## Fe2Ni (space group Cmme)
LDA results
density of states within about 0.2 eV of the Fermi level: 1.084 states/eV per atom
spin polarisation near the Fermi level: 4.04 %
largest spin moment on one atom: 2.265 μB

## orthorhombic WTiSi$_{2}$ (space group #26), +3% biaxial strain in the (001) plane
LDA results
density of states within about 0.2 eV of the Fermi level: 0.709 states/eV per atom

## PbHgSe2 (space group P-6m2)
rev-vdW-DF2 results
density of states within about 0.2 eV of the Fermi level: 0.182 states/eV per atom

## ordered HfSSe$_{0.5}$Te$_{0.5}$, sheet
PW91 results
remark: doubtful
density of states within about 0.2 eV of the Fermi level: 0.103 states/eV per atom

## rock salt mercury sulfide
GGA-PBE results
density of states within about 0.2 eV of the Fermi level: 0.470 states/eV per atom
mean Fermi velocity: 5.187 10⁵ m/s

## TiIn (space group P4/mmm)
LDA results
density of states within about 0.2 eV of the Fermi level: 0.882 states/eV per atom
mean Fermi velocity: 3.429 10⁵ m/s

## hexagonal PbCdSe$_{2}$ (space group #187)
PBE+D3 results
remark: doubtful
density of states within about 0.2 eV of the Fermi level: 0.038 states/eV per atom

## rhombohedral TiSiC$_{2}$ (space group #160)
GGA-PBE results
remark: doubtful
density of states within about 0.2 eV of the Fermi level: 0.307 states/eV per atom

## Hf2ZrNiSi4 (space group Pm)
LAK results
density of states within about 0.2 eV of the Fermi level: 0.467 states/eV per atom

## niobium dioxide, sheet, +1.6% uniaxial strain along a shortest lattice vector, other dimensions held
PW91 results
remark: doubtful: the cells may differ in a second way, such as a distortion that only some of them made, so their differences needn't come from the stated change
density of states within about 0.2 eV of the Fermi level: 0.671 states/eV per atom

## cubic Ba$_{3}$PbO (space group #221), on the lattice of Sr3PbO
GGA-PBEsol results
density of states within about 0.2 eV of the Fermi level: 0.231 states/eV per atom
shear modulus (Hill average): 39.64 GPa
Young's modulus (Hill average): 102.3 GPa
elastic constant C12: 46.82 GPa
elastic constant C44: 33.04 GPa
Poisson's ratio (Hill average): 0.291

## tetragonal MnFePt$_{6}$ (space group #123)
MS2 results
density of states within about 0.2 eV of the Fermi level: 0.690 states/eV per atom
spin polarisation near the Fermi level: 8.83 %
largest spin moment on one atom: 3.955 μB

## hexagonal ordered In$_{0.5}$Al$_{0.5}$As (space group #187)
PBE+D3(BJ) results
density of states within about 0.2 eV of the Fermi level: 0.473 states/eV per atom
mean Fermi velocity: 4.575 10⁵ m/s

## rhombohedral La$_{2}$TiFeO$_{6}$ (space group #148), +2% biaxial strain in the (0001) plane
GGA-PBE results
density of states within about 0.2 eV of the Fermi level: 0.227 states/eV per atom
spin polarisation near the Fermi level: -100 %
largest spin moment on one atom: 3.373 μB

## trigonal AgIn (space group #156), +1.6% uniaxial strain along [0001], other dimensions held
r²SCAN results
remark: doubtful
density of states within about 0.2 eV of the Fermi level: 0.312 states/eV per atom

## cubic SrPbTiSnSe$_{6}$ (space group #216)
vdW-DF-cx results
density of states within about 0.2 eV of the Fermi level: 0.530 states/eV per atom

## Pb2CuO2Cl2 (space group I4/mmm), on the lattice of Ca2CuO2Cl2
GGA-PBE results
density of states within about 0.2 eV of the Fermi level: 0.132 states/eV per atom

## PtIr3GeSi3 (space group Pm)
LDA results
density of states within about 0.2 eV of the Fermi level: 0.257 states/eV per atom

## Ti7V (space group P-6m2), +2% biaxial strain in the (0001) plane, other dimensions held
GGA-PBEsol results
density of states within about 0.2 eV of the Fermi level: 1.396 states/eV per atom
mean in-plane stress, positive in tension: 5.027 GPa

## orthorhombic ordered PdGe$_{0.5}$Si$_{0.5}$ (space group #26)
GGA-PBEsol results
density of states within about 0.2 eV of the Fermi level: 0.254 states/eV per atom

## alpha-tungsten diphosphide, -3% uniaxial strain along [010]
GGA-PBEsol results
density of states within about 0.2 eV of the Fermi level: 0.251 states/eV per atom
energy relative to the unstrained cell: 12.48 meV/atom
uniaxial stress, positive in tension: -9.283 GPa

## hexagonal LuOs$_{3}$B$_{2}$ (space group #191), +1.6% biaxial strain in the (10-10) plane
GGA-PBEsol results
density of states within about 0.2 eV of the Fermi level: 0.527 states/eV per atom
energy relative to the unstrained cell: 9.135 meV/atom
mean in-plane stress, positive in tension: 6.854 GPa

## trigonal CoNiSbI (space group #156)
PW91 results
density of states within about 0.2 eV of the Fermi level: 0.750 states/eV per atom
mean Fermi velocity: 2.357 10⁵ m/s
spin polarisation near the Fermi level: -25.20 %
largest spin moment on one atom: 1.698 μB

## InGaNAs (space group P3m1)
r²SCAN results
density of states within about 0.2 eV of the Fermi level: 0.086 states/eV per atom